DFT results

diamond (Fd-3m) with Ga on 0.781% of the C sites (1.4×10²¹ cm⁻³), periodic array of neutral dopants, at the undoped r2SCAN lattice, no spin-orbit coupling; LAK on r2SCAN geometries (remark: not checked against measurements; its carriers are neither clearly free nor bound); shift of the conduction band edge on doping (aligned at the host's cores) 0.043 eV; spectral weight kept by the conduction band edge 96 %; share of the conduction band edge on Ga 1.4 %; spin splitting of the conduction band edge (minority minus majority) 0.009 eV